hydroxylated α-Al2O3(0001) surface bearing 15.3 bridging OH per nm², reaction O-TaCl4* + H2O → O-TaCl3(OH)* + HCl (co-reactant's ligand exchange; following O-H* + TaCl5 → O-TaCl4* + HCl; the grafted Ta is bonded to one O and two OH of the surface), 1.37 nm² supercell
functional: rev-vdW-DF2//r2SCAN+rVV10
remark: not checked against measurements
adsorption energy before reaction (negative if bound): -0.72 eV
reaction energy (from the separated reactants to the separated products): 0.14 eV
reaction energy (from the separated reactants to the separated products, at the best site found): 0.05 eV

α-cristobalite SiO2(101) slab with 4.9 single Si–OH groups per square nanometer of surface, reaction O-SiH2(NEt2)* + NH3 → O-SiH(NH2)(NEt2)* + H2 (co-reactant's ligand exchange; following O-H* + SiH2(NEt2)2 → O-SiH2(NEt2)* + HNEt2; the grafted Si is bonded to one O of the surface), 1.63 nm² supercell
functional: r2SCAN+rVV10
remark: not checked against measurements
adsorption energy before reaction (negative if bound): -0.70 eV
reaction energy (from the separated reactants to the separated products): -0.68 eV
reaction energy (from the separated reactants to the adsorbed products, before desorption): -0.75 eV
desorption energy of the gaseous product: 0.07 eV

F/Si(111), reaction H(g) + F* → HF(g) (abstraction by a radical) at a surface Si atom, 1.15 nm² surface cell
functional: RPBE//r2SCAN+rVV10
remark: not checked against measurements
adsorption energy before reaction (negative if bound): 0.06 eV
reaction energy (from the separated reactants to the adsorbed products, before desorption): -0.50 eV
desorption energy of the gaseous product: 0.02 eV

hydroxylated monoclinic HfO2(-111), with 2.3 terminal OH and 2.3 bridging OH per nm², reaction O-H* + Si3H8 → O-SiH2(SiH3)* + SiH4 (first ligand exchange), 1.31 nm² cell
functional: rev-vdW-DF2//r2SCAN+rVV10
remark: not checked against measurements
adsorption energy before reaction (negative if bound): -0.76 eV
reaction energy (from the separated reactants to the separated products): -1.23 eV
reaction energy (from the separated reactants to the adsorbed products, before desorption): -1.63 eV
desorption energy of the gaseous product: 0.41 eV

hydrogen-terminated 4H-SiC(000-1) with one C-H bond per top-layer C atom, etch step (*Si)2CH2 + H(g) → (*Si)CH3 + *Si• (H• breaking the C-Si back bond, from the C side; once the site has reacted with 1 H2), 0.98 nm² surface cell
functional: HSE06-D3(BJ)//r2SCAN+rVV10
remark: not checked against measurements; on the hexagonally stacked one of this polytype's two terraces
adsorption energy before reaction (negative if bound): -0.03 eV
reaction energy (from the separated reactants to the product): -1.50 eV

amorphous ZrF4 (a-ZrF4), ligand transfer F* + Hhfac → hfac* + HF, which hands hfac to a top Zr atom (originally bonded to 6 F), 1.39 nm² surface cell
functional: rev-vdW-DF2//r2SCAN+rVV10
remark: not checked against measurements; one site of one small amorphous model
adsorption energy before reaction (negative if bound): -0.88 eV
reaction energy (from the separated reactants to the adsorbed products, before desorption): -0.31 eV
reaction energy (from the separated reactants to the separated products, in the surface's lowest form found): -0.13 eV

bare (11-20) face of AlN, reaction PH3(g) → PH2* + H* (dissociative adsorption; PH2 goes to the Al atom and H to the N atom) at two bonded surface atoms (bare Al and bare N), 1.07 nm² supercell
functional: HSE06-D3(BJ)//r2SCAN+rVV10
remark: not checked against measurements
adsorption energy before reaction (negative if bound): -1.17 eV
reaction energy (from the separated reactants to the product): -1.56 eV

Ge(110), with one H on each top Ge atom, etch step Br2(g) → Br (held as an anion, near the surface but with no covalent bond to it) + Br (on the site's own Ge and its neighbour Ge), with the surface's Ge-Ge (the named bond) parted (the first reaction of Br2 near the Ge-Ge chain bond of (*Ge)(*GeH)2GeBr), 1.36 nm² cell
functional: rev-vdW-DF2//r2SCAN+rVV10
remark: not checked against measurements
adsorption energy before reaction (negative if bound): -0.41 eV
reaction energy (from the separated reactants to the product): 0.19 eV

clean InAs(001)-(2×4)β2, reaction SiH4(g) → SiH3* + H* (dissociative adsorption; SiH3 goes to the As atom and H to the In atom) at a threefold atom at the trench's edge and the dimer atom that it bears (bare In and bare As), 2.96 nm² surface cell
functional: RPBE//r2SCAN+rVV10
remark: not checked against measurements
adsorption energy before reaction (negative if bound): 0.21 eV
reaction energy (from the separated reactants to the product): 0.09 eV

bare β-Si3N4(0001), reaction SiH(NMe2)3 → SiH(NMe2)2* + NMe2* (dissociative adsorption), 1.50 nm² supercell
functional: HSE06-D3(BJ)//r2SCAN+rVV10
remark: not checked against measurements
adsorption energy before reaction (negative if bound): -4.31 eV
reaction energy (from the separated reactants to the product): -2.96 eV
reaction energy (from the separated reactants to the product, at the best site found): -5.23 eV

3/4-ML F-covered GaN(0001) (ML = one F per top Ga), ligand transfer F* + Hhfac → hfac* + HF, which hands hfac to a top Ga atom (originally bonded to 3 N and 3 F), 1.40 nm² surface cell
functional: r2SCAN+rVV10
remark: not checked against measurements; other bonds change too; the polar slab has an unscreened field
adsorption energy before reaction (negative if bound): -2.09 eV
reaction energy (from the separated reactants to the separated products): -1.24 eV
reaction energy (from the separated reactants to the adsorbed products, before desorption): -2.72 eV
desorption energy of the gaseous product: 1.48 eV

otherwise H-covered 2×1 surface of diamond(001), reaction NH3(g) → NH2* + H* (dissociative adsorption) at the two atoms of one dimer (bare C and bare C), 1.01 nm² surface cell
functional: ωB97M-V//r2SCAN+rVV10 with a CCSD(T) cluster correction
remark: not checked against measurements
adsorption energy before reaction (negative if bound): -0.22 eV
reaction energy (from the separated reactants to the product): -2.83 eV